Computed values

We ran r2SCAN+U on orthorhombic Cs₂MnO₃ (space group Cmce, No. 64) and found that its shear modulus is 14 GPa and its elastic modulus (E) is 37 GPa.
Measurements on CaF2 (Fm-3m) find a static permittivity of 6.85 (audio frequency). We ran PBE0 on CaF2 (space group Fm-3m) and found that its total (electronic + ionic) dielectric constant is 7.6.
We ran r2SCAN+rVV10 on tetragonal NaLiGa₂Te₄ (space group I4̄, No. 82) and found that its heat of formation is -0.68 eV per atom.
We ran r2SCAN meta-GGA on hexagonal NbGe₂ (space group P6₂22, No. 180) and found that its shear modulus is 117 GPa and its elastic modulus (E) is 280 GPa.
When Ti3Nb3SbTe13 (space group R3m) (temperature: 600, bands: hse06, carriers: holes, doping: 21) is calculated with perturbation theory (r2SCAN), the ε∞ used in AMSET is 24.4.
When Hg2Ni3TeO8 (space group R-3m) is calculated with r2SCAN+U, the maximum local moment m_max is 1.68 Bohr magnetons, the net magnetization is 0.00 T and the FM stabilisation energy against the most favourable competing order is -3 meV per magnetic atom.
We ran r2SCAN+D3 on trigonal CdSiTe₃ (space group P3̄1m, No. 162) and found that its heat of formation is -0.17 eV per atom.
When monoclinic KNa₂PO₄ (space group P2₁/c, No. 14) is calculated with r2SCAN meta-GGA, the V/N is 13.9 Å³ per atom.
When cubic Tl₂Ni₂(SO₄)₃ (space group P2₁3, No. 198) is calculated with r2SCAN+U, the V/N is 13.0 Å³ per atom.
When trigonal TiSnSi₂Se₆ (space group P3̄1c, No. 163) is calculated with HSE06 hybrid DFT, the calculated minimum direct energy gap is 1.26 eV.
When CdI2-type SnSe₂ is calculated with a thermal average over PBEsol's bands (fitted to HSE06's), the electron conductivity mass m*c from the HSE06 band structure is 0.286 m0.
We ran r2SCAN+rVV10 on BiInS2 (space group Pnma) (no spin) and found that its D_calc is 6.00 g/cc, its E_coh is 3.30 eV per atom and its DOS at EF is 0.032 per eV per atom.